Calculations on ZrNb<sub>2</sub>N<sub>3</sub> in P4/nmm with r2SCAN+SOC yield a DOS near E<sub>F</sub> (about ±0.4 eV) of 0.396 states/eV per atom.

With BEEF-vdW, we obtain for Ta<sub>2</sub>CSe<sub>2</sub> in C2/m a DOS near E<sub>F</sub> (about ±0.4 eV) of 0.213 states/eV per atom.

Calculations on cupric sulfide in P6<sub>3</sub>mc (ε<sub>biax</sub> = +2.4% in the (0001) plane, all other strains zero) with r2SCAN+D3(BJ)-ATM yield a DOS near E<sub>F</sub> (about ±0.4 eV) of 0.815 states/eV per atom, a strain energy E<sub>s</sub> of 12.16 meV atom⁻¹ and a mean in-plane stress (negative in compression) of 4.465 GPa.

Calculations on SnGe<sub>7</sub>C<sub>4</sub> in P3m1 (under uniaxial strain of +0.5% in the [11-20] direction) with GFN1-xTB (tight binding) yield a DOS near E<sub>F</sub> (about ±0.4 eV) of 0.139 states/eV per atom, a strain energy E<sub>s</sub> of 0.135 meV atom⁻¹ and a uniaxial stress (+ tensile, − compressive) of 0.615 GPa.

With DFT-r2SCAN, we obtain for HfTiV<sub>2</sub>Ge<sub>2</sub> in I4mm a DOS near E<sub>F</sub> (about ±0.4 eV) of 0.542 states/eV per atom.

Calculations on hafnium monosulfide in P6<sub>3</sub>/mmc with DFT (LDA) yield a DOS near E<sub>F</sub> (about ±0.4 eV) of 0.325 states/eV per atom.

Calculations on TaSn in I4/mmm with r2SCAN+SOC yield a DOS near E<sub>F</sub> (about ±0.4 eV) of 0.614 states/eV per atom.

Calculations on Pd5PtGe3 in Amm2 with HISS yield a DOS near E<sub>F</sub> (about ±0.4 eV) of 0.165 states/eV per atom and an E<sub>mix</sub> (ref. Pt<sub>2</sub>Ge and Pd<sub>2</sub>Ge, both P-62m) of -21.57 meV atom⁻¹.